First-principles data

r²SCAN gives Ta4TiHf3Si4 (Amm2, No. 38) a longest distance from Hf to its first shell of neighbours of 2.765 Å.
r²SCAN predicts that In6Sn6P2N (C2/m, No. 12) (with the lattice vectors of Ti6In6P2N) has a density of states within about 0.4 eV of the Fermi level of 0.332 states/eV per atom.
HSE gives Hg2Ca3AsP3 (Cm, No. 8) a volume of 22.8 Å³/atom.
MACE-MPA-0 (machine-learned potential) predicts that NiPt5Zn4 (P4/mmm) (remark: without LO-TO splitting) has a highest zone-center phonon frequency of 207 cm-1.
r²SCAN gives Ti4Al3 (P6/mmm) (+1% uniaxial strain along [11-20]) a lattice constant a of 5.157 Å, a lattice constant c of 4.920 Å, a density of 3.970 g/cm³, a mean distance to the nearest neighbour of 2.574 Å, a shortest distance from Ti to its first shell of neighbours of 2.266 Å and a longest distance from Ti to its first shell of neighbours of 3.203 Å.
MGGAC gives TiMnTe4 (P-3m1) a net magnetic moment of 0.51 μB/atom.
HSE predicts that BePb2SnTe4 (P2/m) has a calculated band gap of 0.00 eV.
LDA (VWN) predicts that Bi4MgPd3Sr2 (P-4m2, No. 115) has a calculated band gap of 0.00 eV.
mBEEF gives Co2Mg4YSr (Amm2, No. 38) (with the lattice vectors of SrYMg4Pt2) a net magnetic moment of 0.37 μB/atom.
r²SCAN gives GaLi3N2 (Ia-3, No. 206) ((110) plane strained biaxially by -3%) a hole mass (harmonic mean over directions) of 0.746 m_e, an energy relative to the unstrained cell of 14.40 meV/atom and a mean in-plane stress, positive in tension of -8.927 GPa.
optPBE-vdW gives Mo2Zr3HfSi4 (Cm, No. 8) (remark: doubtful: it includes the strain energy of another functional's geometry) an energy relative to the Amm2 order of 0.182 meV/atom.
GGA-PBEsol predicts that AlGaZnSe2TeS (P1, No. 1) has a mean electron effective mass of 0.17 m_e.